At the r²SCAN+rVV10 level, C₈H₈CdN₆S₂ in P2₁/c, #14 shows an electrons per atom (filled shells, Cd 4d) of 10, a band centre from the valence band top (filled shells, Cd 4d) of -6.74 eV, an electrons per atom (filled shells, C 2p) of 2.6, a band centre from the valence band top (filled shells, C 2p) of -4.67 eV, an electrons per atom (filled shells, N 2p) of 3.7 and a band centre from the valence band top (filled shells, N 2p) of -4.42 eV.